Compound; Space group; Theory; Electron effective mass [electron masses]
LiCa2PuO6; P21/c; DFT (r2SCAN); 8.40
monoclinic FrCoTaO2F4; C2, monoclinic; r2SCAN+U; 2.10
MgMn3F8; Pm-3m; r2SCAN+U; 0.50
triclinic C14H10N4O6S; P-1, triclinic; r2SCAN+rVV10; 8.80
cubic InF3; Im-3, cubic; DFT (r2SCAN); 0.50
triclinic Ti2ON2; P1, triclinic; DFT (r2SCAN); 0.92
SrCaCu2O4; I4/mmm; DFT (r2SCAN); 0.76
trigonal RbPdInCl6; P312, trigonal; r2SCAN+rVV10; 32.00
Tl4VBr7; C2/m; r2SCAN+U+rVV10; 26.00
orthorhombic FeWO4; Pbcn, orthorhombic; r2SCAN+U; 4.50
orthorhombic SrTeSe3; Pnma, orthorhombic; r2SCAN+rVV10; 0.23
TlHgICl2; P21/m; r2SCAN+rVV10; 0.88